Computed values

half-Heusler LiInSn (F-43m), interstitial H; r²SCAN (remark: in a cell of 12 atoms); binding energy E_b of one inserted H atom: -1.00 eV; ΔV_rel(H_i): 13.9 Å3
CuCd2AlTe4 (I-42m); r²SCAN+rVV10; E_form: -0.44 eV atom⁻¹
HfZnSi (Pnma, #62); r²SCAN; bulk modulus K: 138 GPa
CuAu (001) (I4_1/amd, #141); r²SCAN; work function Φ: 4.85 eV
HfGaAlSi (I-4m2); r²SCAN; net magnetic moment μ: 0.00 Bohr magnetons per atom
Nb7V8SiO32 (P1); r²SCAN+U; E_form: -2.77 eV atom⁻¹
SrMnSiO5 (100) (C2/c, #15); r²SCAN; ionization potential: 6.41 eV
Co2Cr3O12 (100) (Pbcn, #60), on: cation; r²SCAN; ΔE_ads(CO) at a metal/metalloid cation site: -1.28 eV; ΔE_ads(H2O) at a metal/metalloid cation site: -1.34 eV; adsorption energy difference (CO minus H2O) at a metal or metalloid cation site: 0.06 eV
Nd5NSe4 (201) (C2/m, #12); r²SCAN; γ_surf: 0.71 J/m^2
Hf3Au4Sn4 (010) (Cm, #8); r²SCAN; work function Φ: 4.34 eV
Ni16MnSi7O32 (P-42m, #111); r²SCAN+U; E_form: -1.96 eV atom⁻¹
ErNiIn (11-21) (P-62m, #189), nonmagnetic calculation; r²SCAN; γ_surf: 1.24 J/m^2
Sm2FeRh5B2 (P4/mbm), (311) surface; r²SCAN; work function Φ: 3.49 eV
CsZr2BTe2 (P-3m1, #164); r²SCAN+rVV10; mean atomic volume: 25.5 Å^3/atom
ZnSO4 (I-4, #82); HSE06 with spin-orbit coupling where it matters, at 300 K; m*_DOS,e (HSE06): 0.59 mₑ
KCu3Ni3Ga(P2O7)4 (P2); r²SCAN+U; mean atomic volume: 10.9 Å^3/atom
ordered Ga0.5Al0.5GeTe0.25Se0.75 (R3m, #160); r²SCAN; net magnetic moment μ: 0.00 Bohr magnetons per atom
MgZnAl2GeTe3 (Pmc2_1, #26); HSE06; N_v*K* for holes (HSE06): 1.0; minimum effective mass of holes over all directions at the HSE06 level: 0.45 mₑ; HSE06 hole effective mass along the heaviest direction: 1.74 mₑ; min[E_VB1(k) − E_VB2(k)] for the top two valence bands near the VBM (HSE06): 0.02 eV; assured hole complexity factor calculated with the HSE06 hybrid functional: 1.0; assured m*_DOS,h (HSE06): 0.73 mₑ
ordered KBaNbTe0.125S3.875 (P1, #1); HSEsol; calculated bandgap: 2.83 eV
Mg13Cd4Al12 (100) (I-43m, #217); r²SCAN; γ_surf: 0.70 J/m^2
NaSr4SiS4 (I-4, #82); r²SCAN; mean atomic volume: 27.2 Å^3/atom
Li8TaO6 (P-1, #2); r²SCAN; E_form: -2.19 eV atom⁻¹
AgHgAl (P-3m1), (0001) surface, slab: large; RPBE (remark: relaxed again to a volume 9% larger than its try's); oxygen adsorption energy calculated with the RPBE functional: 2.86 eV
PdPtS4 (P2_1/c, #14), H_i center; the study of a defect (r²SCAN+rVV10, against HSE06's band edges); ΔE_f of the defect at midgap under optimal growth conditions for its formation: 1.35 eV
NaRhBi (I4/mmm), face: (0 0 1); a learned potential, on slabs that it relaxed and DFT didn't; average surface energy of the equilibrium crystal shape from slabs relaxed with a machine-learned potential rather than DFT: 0.52 J/m^2; Wulff area fraction of the main facet family from slabs relaxed with a machine-learning potential but not with DFT: 55 %; Wulff shape flatness (MLIP-relaxed slabs, no DFT relaxation): 2.88; elongation of the equilibrium crystal shape from slabs relaxed with a machine-learned potential rather than DFT: 1; ECS sphericity from MLFF-relaxed slabs without DFT relaxation: 0.78; Wulff area fraction of {001} from slabs relaxed with a machine-learned potential and not with DFT: 55 %
La2Ga2I (P6_3/mmc, #194); r²SCAN+rVV10; bulk modulus K: 55 GPa
AcSn3 (221) (Pm-3m, #221); r²SCAN; work function Φ: 3.44 eV
Li2ZnMo2O8 (R3, #146); HSE06; calculated bandgap: 5.62 eV
Ca2LuTaO6 (Pc, #7); r²SCAN; static relative permittivity: 21.9
CsPt2Ge2 (010) (Fmmm, #69); r²SCAN; γ_surf: 0.29 J/m^2
Na2LiSi2B6 (P-3m1); HSE06; calculated direct band gap: 2.04 eV
WMo2Te6 (Cmcm, #63); DD-RSH-CAM with spin-orbit coupling; calculated bandgap: 1.04 eV